Cs6US6 (space group R-3)
functional: r²SCAN+rVV10
elastic tensor component C11: 46.5 GPa
elastic tensor component C12: 14.2 GPa
elastic tensor component C13: 20.4 GPa
elastic tensor component C33: 23.4 GPa
elastic tensor component C44: 14.1 GPa
elastic tensor component C14: 1.5 GPa

WCoPt (space group Imm2)
functional: r²SCAN
elastic tensor component C44: 185 GPa
elastic tensor component C55: 90.7 GPa
elastic tensor component C66: 182 GPa